Computed values

Task: estimate the r2SCAN+D3(BJ) result for triclinic Br₄Cd₃Cl₂ [P1̄, triclinic] (ε_biax = -2.4% in the (100) plane).
Answer: unit-cell parameter a 6.704 Å, b-axis length 6.655 Å, c-axis length 6.661 Å, crystal density 4.987 g/cm³, ⟨dNN⟩ 2.692 Å and minimum distance from Br to its nearest neighbors 2.753 Å

Task: estimate the GGA-PBEsol result for matlockite ClFPb (P = 4 GPa).
Answer: unit-cell parameter a 3.994 Å, c-axis length 7.021 Å, crystal density 7.759 g/cm³, ⟨dNN⟩ 2.659 Å, minimum distance from Cl to its nearest neighbors 3.000 Å and maximum distance from Cl to its first-shell neighbors 3.478 Å
In the lab, ClFPb (matlockite, P4/nmm) at ambient pressure shows a = 4.106, c = 7.23 Å. In the lab, ClFPb (matlockite, P4/nmm) at ambient pressure shows a density of 7.12 g/cm³ (microbalance).

Task: estimate the GGA-PBEsol result for orthorhombic CuInO [Aem2, orthorhombic] (ε_[100] = -0.5%, uniaxial).
Answer: unit-cell parameter a 10.40 Å, b-axis length 6.321 Å, c-axis length 6.020 Å, crystal density 6.523 g/cm³, ⟨dNN⟩ 1.986 Å and minimum distance from In to its nearest neighbors 2.102 Å

Q: What does GGA-PBE give for trigonal GeSi₅ [P3m1, trigonal]?
A: The unit-cell parameter a is 3.898 Å, the c-axis length is 19.06 Å, the crystal density is 2.821 g/cm³, the ⟨dNN⟩ is 2.373 Å, the minimum distance from Si to its nearest neighbors is 2.361 Å and the maximum distance from Si to its first-shell neighbors is 2.423 Å.

Q: What does PBE+U give for Hg3NiO4 [P63mc]?
A: The unit-cell parameter a is 7.262 Å and the c-axis length is 5.791 Å.

Task: estimate the GGA-PBEsol result for rutile tantalum dioxide.
Answer: unit-cell parameter a 4.958 Å, c-axis length 2.850 Å, crystal density 10.10 g/cm³ and ⟨dNN⟩ 2.007 Å
When TaO2 (P42/mnm) is measured, a = 4.709, c = 3.065 Å (tetragonal) and the density is 10 g/cm³ (tetragonal, 298 K).

Task: estimate the r²SCAN result for tetragonal Al₂GaP₄Sc [P4/mmm, tetragonal] (ε_biax = +1% in the (001) plane).
Answer: unit-cell parameter a 3.678 Å, c-axis length 10.21 Å, crystal density 3.518 g/cm³, ⟨dNN⟩ 2.514 Å, minimum distance from Sc to its nearest neighbors 2.601 Å and maximum distance from Sc to its first-shell neighbors 2.648 Å

Task: estimate the r²SCAN result for rhombohedral AgLaO₃ [R3̄c, rhombohedral] (R3̄c before relaxation).
Answer: unit-cell parameter a 5.879 Å, c-axis length 13.50 Å, crystal density 7.268 g/cm³, ⟨dNN⟩ 2.165 Å and minimum Ag–neighbor distance d_min 2.112 Å

Task: estimate the GGA-PBE result for orthorhombic Cd₂MgO₄Sn [Pmm2, orthorhombic].
Answer: unit-cell parameter a 3.577 Å, b-axis length 7.482 Å, c-axis length 4.932 Å, crystal density 5.432 g/cm³ and ⟨dNN⟩ 2.093 Å

Q: What does GGA-PBE give for cubic Ag₂MnRh [Fm3̄m, cubic] (P = 3 GPa) (remark: doubtful)?
A: The unit-cell parameter a is 6.338 Å, the crystal density is 9.747 g/cm³ and the ⟨dNN⟩ is 2.744 Å.

Task: estimate the GGA-PBE result for rhombohedral GeSi₆Sn [R3m, rhombohedral].
Answer: unit-cell parameter a 7.987 Å, c-axis length 9.755 Å, crystal density 3.326 g/cm³, ⟨dNN⟩ 2.421 Å, minimum distance from Ge to its nearest neighbors 2.437 Å and maximum distance from Ge to its first-shell neighbors 2.586 Å

Q: What does GGA-PBEsol give for CsPbCl3 [R3m]?
A: The unit-cell parameter a is 7.938 Å, the c-axis length is 9.724 Å, the crystal density is 4.192 g/cm³, the ⟨dNN⟩ is 3.027 Å, the minimum distance from Cs to its nearest neighbors is 3.910 Å and the maximum distance from Cs to its first-shell neighbors is 4.029 Å.
When CsPbCl3 (cubic perovskite, Pm-3m) is measured, the density is 4.168 g/cm³ (323 K, X-ray density).